* Zn4S3O in P6_3mc, No. 186: r2SCAN-L (remark: doubtful: it includes the strain energy of another functional's geometry) ΔH_mix relative to ZnO (P63mc) and ZnS (P63mc) 45.00 meV atom⁻¹